Computed values

* B4BaO7 in R-3: r²SCAN+rVV10 formation energy -2.73 eV per atom